AgKLi2F4 (space group I-4, no. 82); DFT (PBE); atomic volume: 14.2 Å3/atom
ZnGaInO4 (space group R3m, no. 160); MACE-MPA-0 (machine-learned potential); atomic volume: 12.2 Å3/atom